Crystal	Symmetry	System	Method	Remark	Result
AuY₈Ge₅	I4̄	neutral Au_{Ge} (site 1 of 2), 28-atom host supercell	HSE06 hybrid DFT	-	mean density of states in a window of roughly ±0.4 eV centred on E_F 0.536 states/eV per atom
Ta4GaP	P4/mcc	-	r2SCAN meta-GGA	-	mean density of states in a window of roughly ±0.4 eV centred on E_F 0.496 states/eV per atom
Ni₆Ge₂Si	P6̄2m	Fe_{Ni} (13-fold site), 1 out of 18	DFT (PBEsol)	-	mean density of states in a window of roughly ±0.4 eV centred on E_F 0.542 states/eV per atom; near-E_F spin polarization -15.29 %; total spin magnetic moment of the cell 2.024 Bohr magnetons; largest atomic spin magnetic moment 1.861 Bohr magnetons
In₂Pt₃	P6₃/mmc	Cd_{In} (site 2 of 3), 1 out of 16	DFT (PBEsol)	-	mean density of states in a window of roughly ±0.4 eV centred on E_F 0.281 states/eV per atom
Bi₂PdY₆	P31m	neutral Biᵢ, 27-atom host supercell	DFT (PBEsol)	doubtful: a label or description may not fit the structure that was computed	mean density of states in a window of roughly ±0.4 eV centred on E_F 1.090 states/eV per atom
Zr₆CN₂	P3̄1m	neutral Cᵢ, 27-atom host supercell	HSE06 hybrid DFT	-	mean density of states in a window of roughly ±0.4 eV centred on E_F 0.463 states/eV per atom
MnPdSrGe₂	I4̄m2	-	DFT (PBEsol)	-	mean density of states in a window of roughly ±0.4 eV centred on E_F 0.553 states/eV per atom; near-E_F spin polarization 10.66 %; largest atomic spin magnetic moment 3.151 Bohr magnetons
Pd₁₈Ta₂CdMg₃	I4mm	-	DFT (PBEsol)	-	mean density of states in a window of roughly ±0.4 eV centred on E_F 0.708 states/eV per atom; Mg₂TaPd₉–Cd₂TaPd₉ mixing energy (P4/mmm endmembers as reference) 0.627 meV atom⁻¹
CuCr₂N	Pmmn	-	DFT (PBEsol)	doubtful: the average over energy may be far from the value at the Fermi level itself, and can even change the other way	mean density of states in a window of roughly ±0.4 eV centred on E_F 0.793 states/eV per atom
NiSc₂Mg	P4/mmm	-	HISS	-	mean density of states in a window of roughly ±0.4 eV centred on E_F 0.523 states/eV per atom
CuAg	P4mm	Au_{Ag} (site 2 of 5), 1 out of 20	r2SCAN+SOC	-	mean density of states in a window of roughly ±0.4 eV centred on E_F 0.273 states/eV per atom
In5N2As3	Imm2	Sn substituting for As (site 1 of 2), 1 in 9	WC	-	mean density of states in a window of roughly ±0.4 eV centred on E_F 0.118 states/eV per atom